Computed values

Task: estimate the r²SCAN result for an added Ge atom in TiB2 in P6/mmm (having taken the site of one B, which it pushed off).
Answer: QTAIM atomic charge q(Ge) -0.74 e, Ge site moment, m(Ge) 0 Bohr magnetons, relaxation volume 20.5 Å³, closest Ge-B contact 1.94 Å and closest Ge-Ti contact 2.45 Å

Task: estimate the r²SCAN result for the Ge<sub>Si</sub>–B<sub>Si</sub> pair in 4H-carborundum (4H polytype, charge -1, on the Si site with 4 C at 1.89 to 1.90 Å, atom: Ge with 4 C at 1.96 to 1.98 Å, part of the defect).
Answer: ground-state q<sub>Bader</sub>(Ge) 1.47 e

Task: estimate the r²SCAN result for Ge on C's site in MoC in P-6m2.
Answer: QTAIM atomic charge q(Ge) -0.31 e, Ge site moment, m(Ge) 0 Bohr magnetons, relaxation volume 11.7 Å³, closest Ge-Mo contact 2.34 Å and closest Ge-C contact 2.83 Å

Q: What does r²SCAN give for the F<sub>i</sub>–S<sub>Ge</sub> pair in alpha-germanium (at the measured lattice, charge -1)?
A: The 2-atom average of the Ge net atomic charge (Bader) at 4.2 Å from the defect center is 0.03 e, the 2-atom average of the Ge net atomic charge (Bader) at 4.4 Å from the defect center is 0.03 e, the Bader charge on a single Ge atom at 4.5 Å from the defect centre is -0.05 e and the Bader charge on a single Ge atom at 4.9 Å from the defect centre is 0.02 e.

Q: What does r²SCAN give for the Si<sub>Y</sub>–Ge<sub>Y</sub> pair in bixbyite yttrium sesquioxide (charge -2, on the Y site with 6 O at 2.25 to 2.33 Å, atom: Ge with 2 O at 1.95 to 1.97 Å and 1 Si at 2.58 Å, part of the defect)?
A: The ground-state q<sub>Bader</sub>(Ge) is 0.88 e.

Task: estimate the r²SCAN result for the Si<sub>Ge</sub>–As<sub>Ge</sub> pair in rutile germanium(IV) oxide (charge -1).
Answer: Bader charge on a single Ge atom at 4.3 Å from the defect centre 2.57 e and Bader charge on a single Ge atom at 4.4 Å from the defect centre 2.59 e

Q: What does r²SCAN give for Ge diffusing by the vacancy mechanism in columbium carbide (NbC) in Fm-3m (on C's site, paired with a vacancy of C)?
A: The Q<sub>Bader</sub>(Ge), lowest-energy state is -1.01 e, the Ge magnetic moment in the lowest-energy configuration is 0 Bohr magnetons, the relaxation volume in the lowest-energy state is 12.0 Å³, the shortest Ge–Nb interatomic distance in the most stable configuration is 2.44 Å and the shortest Ge–C interatomic distance in the most stable configuration is 3.17 Å.

Task: estimate the r²SCAN result for germanium in place of an nickel atom in amorphous Ni<sub>50</sub>Zr<sub>50</sub> (mean over sites) (remark: a learned potential made the glass).
Answer: electrons lost by Ge according to Bader charge analysis -1.65 e, Bader volume of Ge 22.8 Å³, magnetic moment of the germanium atom, m(Ge) 0 Bohr magnetons and minimum interatomic distance to Ge 2.55 Å

Task: estimate the r²SCAN result for Ge migration by the vacancy mechanism in TiC in Fm-3m (on C's site, paired with a vacancy of C).
Answer: Q<sub>B</sub>(Ge, TS) from Bader charge analysis -0.52 e, Ge magnetic moment at the saddle point 0 Bohr magnetons, V<sub>rel</sub> (saddle point) 19.0 Å³, shortest Ge–C separation in the transition-state geometry 1.95 Å and shortest Ge–Ti separation in the transition-state geometry 2.36 Å